formula; system; theory; remark; electron–dopant scattering potential (rms matrix element × cell volume) for states 0.73 Å⁻¹ apart and 1.54 eV from the band edge [eV Å³]
rutile GeO2 (P42/mnm) with Ti on 4.17% of the Ge sites (1.5×10²¹ cm⁻³); periodic array of neutral dopants, at the undoped r2SCAN lattice, no spin-orbit coupling; TASK on r²SCAN geometries; not checked against measurements; 46